r²SCAN predicts that epsilon-Ag₃Sn(010) (space group Pmmn, no. 59) has a work function φ of 4.3 eV.